Li₂Mg₃SnP₄ (space group I-42m); r2SCAN; volume 20.9 Å³/atom